First-principles data

GdRh3 [R-3m], (01-18) surface
functional: r²SCAN
surface energy per unit area: 1.90 J m-2

SrCa$_{2}$O$_{3}$(110) slab [I4/mmm]
functional: r²SCAN
surface energy per unit area: 0.64 J m-2